Calculated properties

DFT-LDA run on CsMnI₃ [P6₃/mmc, #194], +2.4% [1-100]/[0001] shear strain finished: calculated lowest direct band-gap energy E_dir = 1.153 eV
GGA-PBEsol run on Y₃Ru [Pnma, #62], (001) in-plane biaxial strain of -3% finished: V/N = 24.8 Å^3/atom